Within SevenNet-l3i5 (machine-learned potential), AlInCdO4 [Imma] is found to have a ΔHf of -1.92 eV atom⁻¹.
CuNiMn2Sb2 [R3m] was studied in PET-OMat-S (machine-learned potential), where its ΔHf equals -0.07 eV atom⁻¹.
AlGaSc3N5 [I4mm] was studied in MACE-MPA-0+D3(BJ) (machine-learned potential), where its ΔHf equals -1.47 eV atom⁻¹.
Within DFT-PBEsol, InGa2P3 [I-4m2] is found to have a ΔHf of -0.31 eV atom⁻¹.